PBEsol run on CsSbTeO6 (P312) (remark: without LO-TO splitting) finished: highest optical phonon frequency at Γ = 650 cm⁻¹
MACE-MPA-0 (machine-learned potential) run on Fe2Pd (Cmmm) finished: bulk modulus B = 152 GPa
GAM run on LaPd5Sn2 (I4/mmm) finished: cell volume per atom = 19.3 Å³/atom
MS-B86bl run on Zr4Ta3TiGe4 (I-42m) finished: computed band gap E_g = 0.00 eV